First-principles data

crystal & case & method & remark & ⁶⁷Zn NMR quadrupolar coupling parameter C_Q [MHz] \\
\hline
low-density a-InGaZnO$_4$ model with ρ = 5.24 g·cm⁻³ & Zn atom (bonded to 4 O at 1.90 to 2.14 Å), defect-free, quenched sample 6 & HSE06 on r2SCAN geometries & such values missed their lab check; a learned potential made the glass & 31.3 \\